DFT results

Q: What does WC give for vanadium substituting for Cr in CrPO5 [Cc] (substituted fraction x = 1/4) (remark: doubtful: it includes the strain energy of another functional's geometry)?
A: The substitutional energy is -2.2 eV.